compound & system & functional & remark & quadrupole coupling C_Q of ¹⁷O [MHz] & field-gradient asymmetry η \\
\hline
a-InGaZnO₄ cooled at a rate of 270 × 10¹² K/s & O atom (neighbours Ga at 2.01 Å (which has 5 O), In at 2.11 Å (5 O), In at 2.17 Å (6 O); 2.05 Å from the defect) at an O vacancy (charge +2; the missing O was bonded to 3 In and 1 Ga; nearest metals In at 2.0 Å, In at 2.2 Å, Ga at 2.8 Å, In at 2.8 Å and In at 3.5 Å) & LAK on r²SCAN geometries & such values missed their lab check; a learned potential made the glass; the structure isn't a minimum in HSE06; includes a lasting rearrangement of the glass & 6.80 & 0.11 \\